First-principles data

## HfTeHF in Pmmm
PET-MAD-S 1.6 (machine-learned potential) results
ΔH$_{mix}$ relative to HfTeF$_{2}$ (P4/mmm) and HfTeH$_{2}$ (P4/mmm): 20.98 meV/atom